Simulation summary

r2SCAN+rVV10 gives a shorted capacitor of wurtzite Al0.67Sc0.33N (0001) on Pt(111) and under Zr-ended ZrN(111) (8 cation planes thick, ordered alloy with zigzag chains of the rarer cation, fcc Pt and rock-salt ZrN strained to fit the film, abrupt single-domain model, polarized toward the top interface, planes counted from the interface that the polarization points away from) (remark: not checked against measurements) a local cation–anion polar displacement normal to the interface at cation plane 1 of 0.39 Å, a local cation–anion polar displacement normal to the interface at cation plane 2 of 0.46 Å, a local cation–anion polar displacement normal to the interface at cation plane 3 of 0.46 Å, a local cation–anion polar displacement normal to the interface at cation plane 4 of 0.46 Å, a local cation–anion polar displacement normal to the interface at cation plane 5 of 0.46 Å and a local cation–anion polar displacement normal to the interface at cation plane 6 of 0.46 Å.

r2SCAN+rVV10 gives a shorted capacitor of wurtzite ZnO (0001) between N-ended VN(111) electrodes (8 cation planes thick, rock-salt VN strained to fit the film, abrupt single-domain model, planes counted from the interface that the polarization points away from) (remark: not checked against measurements; an electrode reconstructed) a local cation–anion polar displacement normal to the interface at cation plane 1 of 0.61 Å, a local cation–anion polar displacement normal to the interface at cation plane 2 of 0.60 Å, a local cation–anion polar displacement normal to the interface at cation plane 3 of 0.60 Å, a local cation–anion polar displacement normal to the interface at cation plane 4 of 0.60 Å, a local cation–anion polar displacement normal to the interface at cation plane 5 of 0.61 Å and a local cation–anion polar displacement normal to the interface at cation plane 6 of 0.60 Å.

r2SCAN+rVV10 predicts that a shorted capacitor of tetragonal (P4mm) PbTiO3 (001) between Cu(001) electrodes (16 cation planes thick, ending in TiO2 below and PbO above, fcc Cu strained to fit the film, abrupt single-domain model, polarized toward the top interface, planes counted from the interface that the polarization points away from) (remark: not checked against measurements; the electrode is strained by up to 8.7%) has a local cation–anion polar displacement normal to the interface at cation plane 1 of 0.33 Å, a local cation–anion polar displacement normal to the interface at cation plane 2 of 0.37 Å, a local cation–anion polar displacement normal to the interface at cation plane 3 of 0.31 Å, a local cation–anion polar displacement normal to the interface at cation plane 4 of 0.41 Å, a local cation–anion polar displacement normal to the interface at cation plane 5 of 0.31 Å and a local cation–anion polar displacement normal to the interface at cation plane 6 of 0.41 Å.

r2SCAN+rVV10 predicts that a short-circuited Pt(111)/Hf0.5Zr0.5O2(111)/Pt(111) capacitor with the film in the ferroelectric Pca2_1 phase (6 cation planes thick, ordered alloy, fcc Pt strained to fit the film, abrupt single-domain model, polarization counted from cubic fluorite, with Ta in place of all the outermost cations and 1/2 O added for each outermost cation at its top interface, polarized toward the top interface, planes counted from the interface that the polarization points away from) (remark: not checked against measurements; an electrode reconstructed) has a local cation–anion polar displacement normal to the interface at cation plane 1 of 0.10 Å, a local cation–anion polar displacement normal to the interface at cation plane 2 of 0.15 Å, a local cation–anion polar displacement normal to the interface at cation plane 3 of 0.14 Å, a local cation–anion polar displacement normal to the interface at cation plane 4 of 0.14 Å, a local cation–anion polar displacement normal to the interface at cation plane 5 of 0.13 Å and a local cation–anion polar displacement normal to the interface at cation plane 6 of 0.37 Å.